- a single Sn adatom on Ta(100): r²SCAN+rVV10 shortest distance to an Ta atom at the most stable adsorption site 2.86 Å, adatom height at the lowest-energy site, relative to the outermost atom of the clean surface 1.66 Å, Bader charge at the most stable site -0.84 e, absolute Hirshfeld spin moment of the adatom at its most stable site 0.00 Bohr magnetons